First-principles data

Q: What does PBEsol give for the (111) surface of antifluorite Mg$_2$Sn in Fm$\bar{3}$m (15.7-Å-thick slab)?
A: The EA is 3.22 eV.

Task: estimate the HSE06@PBE result for the (010) surface of GaO$_4$Ta in Pmc2$_1$ (15.0-Å-thick slab).
Answer: EA 4.16 eV

Task: estimate the PBEsol result for the (010) surface of In3P2Sb in Imm2 (12.9 Å film).
Answer: EA 4.14 eV

Task: estimate the r2SCAN result for a (11$\bar{2}$0)-oriented slab of GeTe (thickness of about 13 Å, with substitution of the outermost Ge by Cd).
Answer: EA 4.16 eV

Q: What does PBE give for the (110) surface of cubic diamond (C) (slab thickness 3.8 Å, H-passivated)?
A: The EA is 1.10 eV.

Q: What does LDA give for the (010) surface of GeSiSn in Cm (slab thickness 8.4 Å, H-passivated)?
A: The EA is 3.72 eV.

Task: estimate the LDA result for a free-standing 2D crystal of ordered Hf$_{0.5}$Zr$_{0.5}$S$_2$ in C2/m (number of layers: 2).
Answer: EA 5.54 eV

Task: estimate the HSE06 result for the (11$\bar{2}$0) surface of C$_4$Si$_3$Ti in P3m1 (4.7-Å-thick slab) (remark: doubtful: the step to a band edge, which was taken from another method's bands, may not hold here).
Answer: EA 4.63 eV

Task: estimate the HSE06@PBE result for the (110) surface of zinc-blende SiGe in F-43m (5.9 Å film, hydrogen-capped).
Answer: EA 2.88 eV

Task: estimate the r2SCAN result for the (110) surface of chalcopyrite As$_2$MgSn (6.5-Å-thick slab).
Answer: EA 4.62 eV

Q: What does LDA give for a sheet of ZrS2?
A: The EA is 5.54 eV.

Q: What does PBEsol give for the (001) surface of orthorhombic perovskite CdO$_3$Sn (8.2-Å-thick slab)?
A: The EA is 5.89 eV.